First-principles data

crystal; symmetry; system; functional; result
monoclinic VCr₃B₈(10-1); Pm, #6; no spin; DFT-PBEsol; specific surface energy 2.9 J/m2
orthorhombic BaAl₃; Cmcm, #63; spin-orbit: if heavy; DFT-r2SCAN; "r2SCAN logarithmically averaged phonon energy ħω_log, with the spin-orbit coupling correction if any 12.2 meV; defect-free London length λL calculated with r2SCAN, including the spin-orbit correction if any 95 nm; ξ_clean (r²SCAN, incl. spin-orbit coupling correction, if any) 567 nm; relative width of the superconducting gap distribution on the Fermi surface in r2SCAN, with any spin-orbit coupling correction 151 %; electron–phonon coupling constant times mean square phonon energy (r2SCAN, including any spin–orbit correction) 148 meV²"
Nb2FeOsSb2; P-4m2; -; DFT-r2SCAN; net magnetic moment μ 0.0 μB/atom
triclinic C₁₀H₁₇; P-1, #2; -; DD-r2SCANH; computed energy gap 5.3 eV
LiPdH2; P4/mmm; -; DFT-r2SCAN; formation enthalpy -0.4 eV atom⁻¹
monoclinic CuVF₅; C2/c, #15; -; DFT-HSE06; computed energy gap 2.4 eV
monoclinic Ca₂WRe₂O₁₂; C2/c, #15; -; DFT-r2SCAN; "elastic shear modulus 25 GPa; Young's modulus E 62 GPa"
trigonal V₂Os₇C; P-3m1, #164; -; DFT-r2SCAN; "crystal density 18.57 g cm⁻³; ΔE vs. competing phases 22 meV atom⁻¹; E_coh per atom 7.56 eV atom⁻¹; DOS at EF 0.58 per eV per atom"
hexagonal aluminum diboride; P6/mmm, #191; -; DFT-r2SCAN; net magnetic moment μ 0.0 μB/atom
tetragonal VB₂AsO₈; P-4, #81; -; DFT-HSE06; computed energy gap 4.7 eV
ζ′-Au₅Sn(01-12); -; -; DFT-r2SCAN; work function Φ 4.9 eV
tetragonal Na₂AgAl₄Si₂; P4/nmm, #129; -; DFT-r2SCAN; "crystal density 2.94 g cm⁻³; ΔE vs. competing phases 10 meV atom⁻¹; E_coh per atom 3.29 eV atom⁻¹; DOS at EF 0.14 per eV per atom"